First-principles data

- In2Ga4Te5Se [No. 8], ultrathin sheet, 2 layers: HSE06+D3(BJ) CBM effective mass 0.25 m₀
- Pt4Cu3Sn [No. 139]: PBEsol V/N 14.2 Å^3/atom
- Ni3Ag7Cu2Sn4 [Pm]: PBEsol average DOS within approximately ±0.4 eV of the Fermi level 0.434 states/eV per atom
- CrRu3 (0001) [No. 194], 10.6 Å film: PBEsol calculated E_gap 0.00 eV
- Ba2Au7Bi [P-4m2], Pb substituting for Bi, 1 in 4: r²SCAN unit-cell edge length a 4.551 Å, c-axis length 12.21 Å, ⟨d⟩ from the doped site to its 8 NNs 3.046 Å, per-atom volume change ΔV/V_0 0.040 %
- PtNi2Si4 (11-20) [No. 166], 7.3 Å film: r²SCAN surface energy σ 1.67 J/m^2
- FeCoNi3 (001) [No. 63], 6.9 Å film: HSE06 calculated E_gap 0.00 eV
- LiCN [No. 62], Mg-for-Li substitution (Mg(Li)), 1 in 16: LDA net spin magnetization integrated over the cell 0.997 μ_B, largest single-site spin moment (m_max) 0.070 μ_B
- MnFe7 [No. 139], Cr-for-Mn substitution (Cr(Mn)), 1 in 4: r²SCAN (remark: doubtful) unit-cell edge length a 4.022 Å, c-axis length 11.44 Å, ⟨d⟩ from the doped site to its 8 NNs 2.491 Å, per-atom volume change ΔV/V_0 0.447 %
- BiSb2GaSe6 [No. 8], ultrathin sheet, 1 layer: LDA (remark: doubtful) conduction band minimum below the vacuum level 5.26 eV
- In7Sn2 [P-31m], Pb substituting for Sn, 1 in 6: HSE06 average DOS within approximately ±0.4 eV of the Fermi level 0.428 states/eV per atom
- Ba2ZrPdO6 [Fm-3m], Ta substituting for Zr, 1 in 4: r²SCAN (remark: doubtful) net spin magnetization integrated over the cell 0.407 μ_B, largest single-site spin moment (m_max) 0.099 μ_B